Task: estimate the r2SCAN on r2SCAN+rVV10 geometries result for a surface Y atom (bonded to 5 O, and to Cl of the adsorbate; 1.5 Å below the adsorbate-free surface's top heavy atom) beside reacted SiMe3Cl (split into C3H9Si (on O) and Cl (on Y)) on fluorinated bixbyite Y$_2$O$_3$(111) surface (3.1 bridging F/nm²) (at a coverage of 0.52/nm²) (remark: other products may be lower).
Answer: Y Bader charge (ground state) 2.19 e and net Bader charge of the core-ionized yttrium atom, core-hole charge included 2.49 e